DFT results

## α-cristobalite SiO2 (101) with silanol number αOH = 4.9 nm⁻² (single silanols), C atom (in C8H23HfN4; bonded to 2 H, N and C; one of 2 alike) of the adsorbed product of the step O-Hf(NEtMe)3* + Me2NNH2 → O-Hf(NEtMe)2(NHNMe2)* + HNEtMe (earlier: Hf(NEtMe)4 binds at O-H and loses NEtMe as HNEtMe), 0.61 nm⁻² coverage
HSE06 ΔSCF on r²SCAN+rVV10 geometries results
remark: not checked against measurements; the product may have lower forms
C 1s CLS relative to C bonded to 2 H, one N and one C in an isolated Hf(NEtMe)4 molecule: -0.32 eV